{"formula": "monoclinic Bi2 Fe1 O6 Pd1", "sg": "Pc, monoclinic", "xc": "r2SCAN+U+rVV10", "calculated bandgap energy [eV]": 1.25}
{"formula": "LaCo2As3", "sg": "C2/c", "xc": "r2SCAN+rVV10", "formation enthalpy [eV/atom]": -0.67}
{"formula": "orthorhombic Ga1 O8 Rh1 Sb2", "sg": "Imm2, orthorhombic", "xc": "r2SCANh", "calculated E_g (direct) [eV]": 2.08, "density ρ [g/cc]": 6.94, "ΔE vs. competing phases [meV per atom]": 3}
{"formula": "orthorhombic Cu1 In1 O3", "sg": "Pnma, orthorhombic", "xc": "r2SCAN+U", "density ρ [g/cc]": 7.28, "ΔE vs. competing phases [meV per atom]": 110}